DFT results

At the r2SCAN+U level, BiCrSbO₆ (space group P4₂nm) shows a Bi c-axis RMS displacement at 298 K of 0.054 Å, a √⟨u_⊥c²⟩ of Bi at 298 K of 0.071 Å, a Cr c-axis RMS displacement at 298 K of 0.053 Å, a √⟨u_⊥c²⟩ of Cr at 298 K of 0.062 Å, a Sb c-axis RMS displacement at 298 K of 0.049 Å and a √⟨u_⊥c²⟩ of Sb at 298 K of 0.059 Å.
According to r2SCAN, the 193Ir Mössbauer resonance in Ca₂Ni₃IrGe₄ (space group P4̄m2) has an iridium quadrupole splitting Δ of -0.09 mm/s, a main component Vzz of the EFG tensor at Ir of -0.58 ×10²¹ V/m² and an asymmetry parameter η of the Ir EFG tensor of 0.00.
At the r2SCAN with spin–orbit coupling level, LaBi₃Mn₄O₁₂ (space group Pm) shows an anisotropy constant K of 0.51 MJ/m³, a MCA energy of 0.19 meV per magnetic atom, a μ₀H_K of 1.7 T, a magnetic hardness parameter √(K/(μ₀M_s²)) of 1.05 and a theoretical maximum energy product of 116 kJ/m³.
According to r2SCAN, Rb2KHg2F7 (space group I4/mmm) has a main component Vzz of the EFG tensor at Hg of -6.97 ×10²¹ V/m², an asymmetry parameter η of the Hg EFG tensor of 0.00, a magnitude of the Hg quadrupole coupling constant of 65.2 MHz and a highest pure quadrupole resonance frequency of mercury of 32.6 MHz.
At the r2SCAN+rVV10 level, Ag₂NpBr₆ (space group P3̄1m) shows a main component Vzz of the EFG tensor at Ag of -0.075 ×10²¹ V/m², an asymmetry parameter η of the Ag EFG tensor of 0.00, a main component Vzz of the EFG tensor at Br of 3.89 ×10²¹ V/m², an asymmetry parameter η of the Br EFG tensor of 0.08, a magnitude of the Br quadrupole coupling constant of 29.1 MHz and a highest pure quadrupole resonance frequency of bromine of 14.5 MHz.
At the r2SCAN level, Ba₂SrIn (space group P4/mmm) shows a ρλ along the worst axis of 100 ×10⁻¹⁶ Ω m².
At the r2SCAN with spin–orbit coupling level, Ag2ZnFeF7 (space group Imma) shows an anisotropy constant K of 0.0052 MJ/m³ and a MCA energy of 0.0048 meV per magnetic atom.
At the HSE06 level, a titanium substitutional on molybdenum next to an interstitial hydrogen atom in 2H-molybdenum disulfide (remark: shallow levels aren't counted) shows a highest stable q of 0 e and a minimum stable defect charge q of -1 e.
According to r2SCAN, GeO₂ (germanium dioxide) (space group I4̄m2) (at 300 kelvin) has a median vg (heat carriers, lowest-κ direction) of 1.8 km/s.
At the r2SCAN+rVV10 level, Y₄AuAsTe₂ (space group P2/m) shows a main component Vzz of the EFG tensor at Au of -20.4 ×10²¹ V/m², an asymmetry parameter η of the Au EFG tensor of 0.76, a magnitude of the Au quadrupole coupling constant of 270 MHz and a highest pure quadrupole resonance frequency of gold of 147 MHz.
At the r2SCAN+U+rVV10 level, Fe(N₂H₅)₂(SO₄)₂ (iron(II) hydrazinium sulfate) (space group P1̄) shows a S c-axis RMS displacement at 298 K of 0.098 Å.
According to r2SCAN, K₃Cd₂PtO₆ (space group C2/m) has a spin-wave stiffness of 375 meV Å² and a magnetic exchange stiffness (Aex) of 0.87 pJ/m.
At the r2SCAN with spin–orbit coupling level, Mn₂CoRh (space group Imm2) shows an orbital moment μL of Rh for spins parallel to the a axis of 0.004 μ_B and an orbital moment of Rh for c-axis magnetisation of 0.004 μ_B.
At the r2SCAN+U level, Sr₂Cu(AsO₄)₂ (space group C2/m) shows an energy above the ground-state hull of 9 meV atom⁻¹.
According to r2SCAN, K₂CoTe₃O₁₂ (space group R3̄m) has a per-atom electron population of the occupied K(3p) states of 6.0, a band center ε_3p − E_VBM of occupied K states of -11.98 eV, a per-atom electron population of the occupied Co(3d) states of 6.9, a band center ε_3d − E_VBM of occupied Co states of -2.91 eV, a per-atom electron population of the occupied Te(5s) states of 0.7 and a band center ε_5s − E_VBM of occupied Te states of -10.47 eV.
According to r2SCAN+rVV10, TeS (space group P1) (at 300 kelvin) has a lattice thermal conductivity of 1.5 W/mK, a lattice thermal conductivity κ_pure of isotopically pure material of 1.5 W/mK, a κ_lat (grain size 100 nm) of 1.1 W/mK, a lattice heat diffusivity of 1.1 mm²/s, a constant-volume heat capacity of 1.36 MJ/(m³ K) and a mode-heat-capacity-weighted average anharmonic linewidth as a percentage of frequency of 2.9.
According to r2SCAN+rVV10, Cs₃Ge₂H₄ (space group C2/c) has a first-neighbor distance r(Ge–H) of 1.61 Å and a first-neighbor distance r(Cs–H) of 2.96 Å.
At the revPBE level, inverse spinel cobalt ferrite (space group Imma) shows a unit cell dimension a of 5.986 Å, a cell length b of 5.886 Å and a c of 8.458 Å.
According to r2SCAN with HSE06 band edges, a niobium substitutional on molybdenum in triclinic silver dimolybdate (2i site at (0.24, 0.73, 0.04), in equilibrium with the host's decomposition products) has a defect formation enthalpy with the Fermi energy at midgap of 0.59 eV.
At the r2SCAN+rVV10 level, a film of cubic Cu₃NbSe₄ (110) on tetragonal AlInP₂ (112) [zincblende (110)] shows a work of separation (WoS) of 0.78 J/m2 and an interface dipole Δ of 1.27 eV.
According to r2SCAN, TlPu3O9 (space group Cmmm) has a formation energy per atom of -2.46 eV atom⁻¹.
According to r2SCAN, CuAlOTe (space group P4/nmm) has an atomic volume of 15.9 Å3/atom.
According to r2SCAN with spin–orbit coupling, O3-NaVS₂ (space group R3̄m) has an anisotropy constant K of 0.0079 MJ/m³ and a MCA energy of 0.0036 meV per magnetic atom.
According to r2SCAN, amorphous Al0.8Ta0.2O1.7 on Si (remark: a learned potential made the glass; this method failed its lab check) has a dielectric film density of 4.182 g/cm^3 and a relative permittivity of the insulating film at optical frequencies of 2.951.
According to r2SCAN, interstitial Ag in amorphous SnO2 (mean over sites, Fermi level at the valence band's top, against fcc Ag) (remark: the same calculation in HSE06 failed its lab check; a learned potential made the glass) has a ΔEf (charge state +3) of -1.33 eV.
At the r2SCAN with HSE06 band edges level, Cl on O's site in MgZn7O8 (space group Cm) (site 2a at 0.28 0 0.67, in the growth that favours it most) (remark: further charges may be stable) shows a defect formation energy ΔHD,q (q = 0, EF = EV) of 0.90 eV.
At the r2SCAN with HSE06 band edges level, Hf on Lu's site in Fr3Lu(PO4)2 (space group P-3m1) (in the growth that favours it most) (remark: further charges may be stable) shows a defect formation enthalpy with the Fermi energy at midgap of -0.36 eV.
According to HSE06 with spin–orbit coupling, electrons in FeP4 (space group C2221) has a thermopower at 900 K for a doping level of 1e+18 cm⁻³ of -717 uV/K, a thermopower at 900 K for a doping level of 1e+19 cm⁻³ of -519 uV/K, a thermopower at 900 K for a doping level of 1e+20 cm⁻³ of -327 uV/K and a thermopower at 900 K for a doping level of 1e+21 cm⁻³ of -166 uV/K.
At the r2SCAN level, YZrSn (space group P4/nmm) shows a Curie–Weiss temperature of 3.9 K.
At the r2SCAN+rVV10 with HSE06 band edges level, Cr (110) bonded to AlPO₄ (101̄2) shows an n-type Schottky barrier of 2.81 eV.
According to r2SCAN, BaSr₈Au₄ (space group C2/m) has a main component Vzz of the EFG tensor at Ba of 1.11 ×10²¹ V/m², an asymmetry parameter η of the Ba EFG tensor of 0.27, a magnitude of the Ba quadrupole coupling constant of 6.33 MHz and a highest pure quadrupole resonance frequency of barium of 3.21 MHz.
At the r2SCAN level, HfCu₅Au₆ (space group Immm) shows a main component Vzz of the EFG tensor at Hf of 3.08 ×10²¹ V/m², an asymmetry parameter η of the Hf EFG tensor of 0.98, a magnitude of the Hf quadrupole coupling constant of 251 MHz and a highest pure quadrupole resonance frequency of hafnium of 48.2 MHz.